First-principles data

In$_{2}$Ga$_{2}$AsSb$_{3}$ (Pmm2), -1% (100) biaxial strain by r2SCANh -> computed E$_{g}$ (direct) 0.421 eV
GeSbTe$_{3}$ (P2$_{1}$/m), pressure: 2 GPa by MVS (remark: doubtful) -> density of states N(E) averaged over approximately E$_{F}$ ± 0.2 eV 0.469 states/eV per atom
LaCoBN (P4/nmm) by LDA -> density of states N(E) averaged over approximately E$_{F}$ ± 0.2 eV 0.282 states/eV per atom
Ti$_{2}$InC (P6$_{3}$/mmc), +3.6% (10-10) biaxial strain by HSE06 -> density of states N(E) averaged over approximately E$_{F}$ ± 0.2 eV 0.236 states/eV per atom
HgSn4SeTe4 (I4mm), on the lattice of PbSn4SeTe4 by HSE06 -> computed E$_{g}$ 0.00 eV
Cu$_{3}$In (I4/mmm) by HSE12 -> V/N 14.3 A^3/atom
BaMgPd$_{2}$Ag$_{2}$ (P-3m1) by PET-OMAD-S (machine-learned potential) -> lowest zone-center optical phonon frequency (negative if imaginary) 41.62 cm⁻¹
Ni2In-type magnesium silicide by TM -> heat of formation 0.10 eV/atom; vs lab value: Mg2Si (cubic, Fm-3m): formation enthalpy -63.59 kJ/mol, or -0.2197 eV/atom
AuLaO2 (P21/m) by PBEsol -> maximum zone-centre vibrational frequency of the computational cell 639.0 cm⁻¹
SnGeBi$_{2}$Te$_{5}$ (R3m), +0.8% [1-100] uniaxial strain by rVV10 -> computed E$_{g}$ (direct) 0.353 eV
CsIn$_{4}$I$_{5}$ (I4/m) by HSE06 (remark: doubtful: it includes the strain energy of another functional's geometry) -> heat of formation -0.80 eV/atom
V$_{2}$Al (I4/mmm) by PET-OMAD-S (machine-learned potential) (remark: without LO-TO splitting) -> highest optical phonon frequency at Γ 343 cm⁻¹